We ran DD-r²SCAN on Cr on Ga's site in zinc-blende GaAs (F-43m) (in its lowest form at each charge) and found that its isotropic elastic dipole in charge state +1 with the Fermi level at the VBM (positive for lattice expansion) is 0.6 eV. We ran r²SCAN on Mo on In's site in zinc-blende InP (F-43m) (in its lowest form at each charge) and found that its isotropic elastic dipole in charge state +1 with the Fermi level at the VBM (positive for lattice expansion) is -3.1 eV. We ran DD-r²SCAN on As_{Ga} in gallium monophosphide (GaP) (most favourable atomic arrangement for each defect charge) (remark: the same atoms are lower as another defect; not checked against measurements) and found that its isotropic elastic dipole in charge state +2 with the Fermi level at the VBM (positive for lattice expansion) is 2.4 eV. When Zn_{Al} in aluminium arsenide (AlAs) (most favourable atomic arrangement for each defect charge) is calculated with HSE06 (remark: not checked against measurements), the isotropic elastic dipole in charge state -1 with the Fermi level at the VBM (positive for lattice expansion) is 0.4 eV.